Computed values

At the DD-RSH-CAM level, Zr-site Li (LiZr) in ordered Hf0.5Zr0.5O2 (P21) (an ordered alloy) shows a nearest-neighbour Li–O distance, charge state -3 of 2.02 Å and a Li dopant offset from the lattice site at q = -3 of 0.32 Å.